DFT results

When the reaction Hf(NMe2)4 → Hf(NMe2)3* + NMe2* (Hf(NMe2)4 = tetrakis(dimethylamido)hafnium) at a full inhibitor layer of tris(dimethylamino)(methyl)silane (bound by SiMe(NMe2)3 → SiC5H15N2* + C2H6N*; 1.3 per nm²) on clean (110) facet of W (lateral cell area 1.48 nm², under 10 Pa of gas) is calculated with transition-state theory on r2SCAN+rVV10 (remark: not checked against measurements; the inhibitors move aside, over an unknown barrier; with estimated vibrations), the log10(ν / s⁻¹) of the reaction out of the adsorbed state at 250 °C is 8.2 and the log10 of the surface reaction rate constant relative to the adsorbed state, k in s⁻¹, T = 250 °C is -17.8.

When the reaction HfCl4 → HfCl3* + Cl* at a full inhibitor layer of methanethiol (bound by MeSH + OH* → CH3S* + H2O; 3.3 per nm²), less one molecule per cell, on a-HfO2 slab with 6.7 surface OH per nm² (lateral cell area 1.19 nm², under 10 Pa of gas) is calculated with transition-state theory on r2SCAN+rVV10 (remark: not checked against measurements; one patch of a glass that a learned potential made; with estimated vibrations), the log10(ν / s⁻¹) of the reaction out of the adsorbed state at 250 °C is 12.3 and the log10 of the surface reaction rate constant relative to the adsorbed state, k in s⁻¹, T = 250 °C is 5.0.

We ran transition-state theory on r2SCAN+rVV10 on the reaction [C2H5O]* + HfCl4 → Cl* + [C2H5O]HfCl3 at a full inhibitor layer of ethanol (bound by EtOH → C2H5O* + ½ H2; 4.7 per nm²) on clean (111) facet of Cu (lateral cell area 1.48 nm², under 10 Pa of gas) (remark: not checked against measurements; a lower path may exist; from a constrained structure, not a true saddle; the top may be a constrained point on the way into the layer; with estimated vibrations) and found that its log10(ν / s⁻¹) of the reaction out of the adsorbed state at 250 °C is 12.7 and its log10 of the surface reaction rate constant relative to the adsorbed state, k in s⁻¹, T = 250 °C is 9.8.